Computed values

Formula, Symmetry, Case, Theory, Remark, Result
bixbyite In2O3, Ia-3, "Mg on In's site, charge -1, S6 symmetry", r2SCAN, -, average distance between the defect Mg atom and 6 neighboring O atoms 2.145 Å; total spin moment m_spin 0 μ_B
3C-SiC, -, "aluminum substituting for silicon complexed with boron substituting for silicon, 3C polytype, charge -1, spin 1/2, about Cs symmetry, nucleus: C with 1 B at 1.69 Å, 2 Si at 1.89 Å and 1 Al at 2.12 Å, with the most spin", HSE06, -, isotropic HFCC for ¹³C 36.9 MHz; b(¹³C) (where A∥ = a + 2b) 38.7 MHz; ∫(ρ↑ − ρ↓) dV over the atom's Voronoi cell 0.404 electrons; spin-up minus spin-down s occupation in the atom's PAW sphere 0.012 electrons; PAW-sphere p spin population of the atom 0.218 electrons
o-Hf0.5Zr0.5O2(100) on a-SiO2, -, Hf atom (bonded to 7 O at 2.07 to 2.25 Å; 5.8 Å from the defect's centre; 3.7 Å into the orthorhombic Hf0.5Zr0.5O2 from the interface) at interstitial H (charge +1; 3.9 Å into the orthorhombic Hf0.5Zr0.5O2 from the interface) in a stack, PBEsol ΔSCF on HSE06 geometries, atoms' shifts narrowly missed their lab check; one small model of the interface; the alloy is an ordered stand-in; the frozen core made Hf's shifts 21% too large in test molecules, "hafnium 4f binding-energy shift relative to the mean line inside defect-free orthorhombic Hf0.5Zr0.5O2 0.09 eV; initial-state contribution to the Hf 4f core-level shift, referenced to the mean line in defect-free orthorhombic Hf0.5Zr0.5O2 0.08 eV; total minus initial-state Hf 4f binding-energy shift, both referenced to the average inside orthorhombic Hf0.5Zr0.5O2 without the defect 0.01 eV"
amorphous Al2O3 surface at a coverage of 7.2 OH per nm², -, "surface Al atom (bonded to 4 O, and to O of the adsorbate; 1.8 Å below the adsorbate-free surface's top heavy atom) beside intact adsorbed BuPO3H2, coverage 0.45 × 10¹⁴ cm⁻²", r2SCAN+rVV10, "one small patch, and a learned potential made the glass; the surface is metastable, as it has a lower form", distance from Al to its nearest bonded O neighbour 1.83 Å; longest Al–O bond 1.99 Å; aluminum–oxygen bond distance to the adsorbate 1.85 Å
wurtzite GaN, -, "aluminum substituting for gallium, charge 0, C3v symmetry, local vibrational mode: the 2nd highest of 2, in a phonon gap", r2SCAN, "its lab check passed, but had no case like this", harm. freq. 390 1/cm
a-InGaZnO (In:Ga:Zn = 3:2:1), -, "In atom (bonded to 5 O; 3.25 Å from the defect) at interstitial H (charge -1; as H on metal; nearest metals Zn at 1.7 Å, Zn at 1.8 Å, Ga at 3.1 Å, Zn at 3.1 Å and Ga at 3.2 Å)", HSE06 on r2SCAN geometries, "such values missed their lab check, which had only other elements; a learned potential made the glass; usually not the lowest form at this charge; the sign means little, as η is near 1", ¹¹⁵In C_Q 161 MHz
"bond-breaking step CH3OH* → CH2OH* + H* on oxygen-precovered ruthenium (10-15), 8.9 O nm⁻²", -, simulation cell of 1.35 nm² in the surface plane, harmonic transition-state theory on optB88-vdW//rev-vdW-DF2, "the same calculation in rev-vdW-DF2 missed its lab check on clean surfaces' barriers; the layer rearranges into a higher form than its reference, and a lower one may exist; the search may have missed a lower arrangement of the layer; any barrier to entering the layer is left out", "base-10 logarithm of the reaction probability per incident gas molecule at 300 °C, if not blocked by the layer -2.8"
"Ti(CH3)Cl3* → TiCl3* + CH3* on H-precovered, Al-terminated Al3Ti(110) (17.1 H/nm²)", -, simulation cell of 1.4 nm² in the surface plane, harmonic transition-state theory on optB88-vdW//rev-vdW-DF2, "the same calculation in rev-vdW-DF2 missed its lab check on clean surfaces' barriers; the saddle has no imaginary mode on a rigid slab; the layer rearranges into a higher form than its reference, and a lower one may exist; the search may have missed a lower arrangement of the layer; may be too fast, as any rise to the separated fragments isn't counted", log10 of the forward rate coefficient in s⁻¹ at 200 °C 10.0; log10 of the forward rate coefficient in s⁻¹ at 300 °C 10.4; log10 of the forward rate coefficient in s⁻¹ at 400 °C 10.6
a-InGaZnO (In:Ga:Zn = 3:1:1), -, "In atom (bonded to 5 O; 2.91 Å from the defect) at interstitial H (charge -1; as a hydroxyl; nearest metals Zn at 2.4 Å, In at 2.6 Å, Ga at 2.6 Å, In at 2.7 Å and In at 2.9 Å)", LAK on r2SCAN geometries, "such values missed their lab check, which had only other elements; a learned potential made the glass; metals trap two of the electrons, and in HSE06 such forms are almost never as stable as charge +1; includes a lasting rearrangement of the glass", ¹¹⁵In C_Q 342 MHz
the reaction CO* → C* + O* on Al/Cu-terminated η2-CuAl(001) (axes b < c < a), -, -, harmonic transition-state theory on optB88-vdW//rev-vdW-DF2, the same calculation in rev-vdW-DF2 missed its lab check on barriers; the surface itself rearranges, "log10 of the forward rate coefficient in s⁻¹ at 200 °C 3.2; log10 of the forward rate coefficient in s⁻¹ at 300 °C 4.6; log10 of the forward rate coefficient in s⁻¹ at 400 °C 5.6; log10 of the site-normalized backward rate constant in s⁻¹ at unit coverages, 300 °C -3.4; log10 of the reaction probability per incident gas molecule at 300 °C -4.0"
bare Rh(111), -, "band of the up-and-down vibration of H bonded to three Rh (one mode per cell) at the reacting site before the step NMe2* + H* → HNMe2 (earlier: HNMe2 dissociates at a bond to H), 1.0 nm² cell", rev-vdW-DF2, such values missed their lab check in r2SCAN+rVV10, harm. freq. 1114 1/cm
adsorbed CH3OH on Ir(111) with preadsorbed CH2CHCH2 at 2.9 per nm², -, simulation cell of 1.03 nm² in the surface plane, RPBE//rev-vdW-DF2, the same calculation in rev-vdW-DF2 missed its lab check on clean surfaces; it binds differently on the clean surface, adsorption energy difference from the bare surface (positive if weaker) 0.15 eV
C, Fd-3m, "Sn on C's site next to a vacancy of C, charge -1, spin 1/2, about C2h symmetry, nucleus: C with 3 C at 1.51 Å and 1 Sn at 2.08 Å, 2.84 Å from the atom with the most spin, mean of 2 alike", r2SCAN on HSE06 geometries, in a test radical the isotropic part was over 25% off the all-electron value, isotropic HFCC for ¹³C -9.93 MHz; b(¹³C) (where A∥ = a + 2b) -1.01 MHz
clean Au(111), -, "ordered monolayer of the carboxylic acid C12H22O2 (R-COOH → RCOO* + ½ H2, R = undec-10-enyl), molecular coverage 5.49 nm⁻², 2 per periodic cell", rev-vdW-DF2, this kind of calculation missed its lab check; such changes were mostly too negative; without the herringbone reconstruction, work-function modification Δϕ due to the coating -0.67 eV
α-cristobalite SiO2(101) with a single-silanol density of 4.9 nm⁻², -, "band of the Si-O stretch of OH bonded to Ru and Si (one mode per cell) at the reacting site after the step O-Ru(EtCp)* + N2H4 → O-Ru(NHNH2)* + EtCpH (earlier: Ru(EtCp)(dmpd) binds at O-H and loses dmpd as Hdmpd; dmpd = 2,4-dimethylpentadienyl), lateral cell size 1.6 nm²", rev-vdW-DF2, not checked against measurements; the product may have lower forms, IR intensity per cell from the dynamic dipole normal to the surface 27 km/mol
N vacancy near the Si2N2O-on-Si(001) interface after H addition to the defect, -, 0.2 Å from interface 1 on the Si side, HISS, one site in one model; a metastable level in HSE06; the passivant doesn't stay bonded at the defect; includes a wider rearrangement of the stack; its depth differs with its charge; the same calculation in HSE06 missed its lab check, (+2/+1) charge transition level above the Si VBM 0.19 eV
zircon-type ZrSiO4, -, "nitrogen substituting for oxygen, net spin moment: 2 μB for charge +3, 1 μB for charge +2, metastable defect configuration for charge +2", HISS, one charge is never the lowest (negative U); the same atoms are lower as another defect; such values missed their lab check, "PL FWHM (0 K, electron capture, initial charge +3) 0.64 eV"
hexagonal La2O3, P-3m1, "Fe on La's site, charge +2, spin 7/2, about Cs symmetry, nucleus: O with 1 Fe at 1.91 Å and 3 La at 2.48 to 2.62 Å, 1.91 Å from the atom with the most spin, mean of 2 alike", HSE06, -, isotropic ¹⁷O HFCC -7.10 MHz; uniaxial hyperfine constant b of the oxygen-17 nucleus (A∥ = a + 2b) -0.95 MHz; ¹⁷O quadrupole coupling constant -1.76 MHz; quadrupolar asymmetry parameter η_Q 0.46; ∫(ρ↑ − ρ↓) dV over the atom's Voronoi cell 0.190 electrons; spin-up minus spin-down s occupation in the atom's PAW sphere 0.007 electrons
the gas-phase protolysis VCl4 + HN(CH3)2 → V(N(CH3)2)Cl3 + HCl, -, -, transition-state theory with Eckart tunneling on ωB97M-V//ωB97X-D3(BJ), this method missed its lab check on rates, decadic logarithm of the reaction rate constant in cm³ per molecule per second at 100 °C in the high-pressure limit -17.6; decadic logarithm of the reaction rate constant in cm³ per molecule per second at 200 °C in the high-pressure limit -16.9; decadic logarithm of the reaction rate constant in cm³ per molecule per second at 300 °C in the high-pressure limit -16.4; decadic logarithm of the reaction rate constant in cm³ per molecule per second at 400 °C in the high-pressure limit -15.9
La2Si2O7 glass, -, "reaction La-O + H2S → La-SH + H-O of one molecule with one La-O bond, at one typical 2.51 Å bond of the attacked LaO8 unit, leaving-group O attached to 1 Si and 3 La, its other bonds at 103°, 106° and 118° to this one", PBE0-D3(BJ) on r2SCAN+rVV10 geometries, a learned potential made the glass; the molecule splits at another bond first; the attacked bond doesn't fully break, "theoretical band gap E_g of the simulation cell (Γ point, product) 5.94 eV"
Ge dangling-bond defect of the Ge_2O≡Ge type near the interface of GeO2 on Ge(001), -, "0.9 Å into the Ge from interface 1, total charge 0, reaction: Ge• + NH3 → Ge-NH2 + H", HSE06, "one path at one site in one model; the dangling bond's spin starts on another atom; the bonds that change differ from those named; the released atom ends up bonded, not free; not checked against measurements", activation barrier in the forward direction 1.79 eV; reverse barrier 0.25 eV; ΔE = E_final − E_initial 1.54 eV
HfSiO4, I41/amd, "Ti on Hf's site next to a vacancy of Si, in its lowest form at each charge", DD-r2SCAN, the supercell may bias an open shell's anisotropy; not checked against measurements, "strain derivative of the defect formation energy, dE_f/dε, for biaxial tension in the (001) plane, q = -1, E_F at the VBM 26 meV/%; dE_f/dε for uniaxial stress ∥ [100] (ε > 0 in tension, q = -1, E_F = E_VBM, min. over orientations) -18 meV/%; upper limit over orientations of the formation energy vs. tensile strain slope, uniaxial stress along [100], charge -1, Fermi energy at the valence band edge 43 meV/%"
amorphous In-Ga oxide (In:Ga = 1:5), -, "In atom (with a share of the trapped electrons; neighbours O at 2.09, 2.11, 2.25 and 2.33 Å; nearest metal Ga at 2.63 Å; 2.56 Å from the defect) at interstitial H (charge -1; as a hydroxyl; nearest metals Ga at 2.4 Å, In at 2.6 Å, Ga at 2.6 Å, Ga at 2.9 Å and In at 3.2 Å)", r2SCAN ΔSCF, "not checked against measurements; a learned potential made the glass; metals trap two of the electrons, and in HSE06 such forms are almost never as stable as charge +1; includes a lasting rearrangement of the glass; without the cell's charged background, about 0.2 eV higher per unit of positive charge", "E_B(In 3d) − ⟨E_B(In 3d, defect-free film)⟩ -0.43 eV"
a Si dangling bond (backed by three C) with added OH near the interface of Al2O3 on 4H-SiC(0001), -, "0.9 Å into the 4H-SiC from interface 1, the Si face, (0001), of 4H-SiC against Al2O3", HSE06, "one site in one model; the site was built around H, so may be tight; a lower structure may be missing; its depth differs with its charge; not checked against measurements", "binding energy of OH at the defect relative to a free OH radical (positive if bound), same charge 0 before and after 5.74 eV; binding energy (positive if bound) relative to a free OH radical (Fermi level at the VBM of 4H-SiC) 4.09 eV; binding energy (positive if bound) relative to a free OH radical (Fermi level at mid-gap of 4H-SiC) 5.65 eV; binding energy (positive if bound) relative to a free OH radical (Fermi level at the CBM of 4H-SiC) 5.15 eV"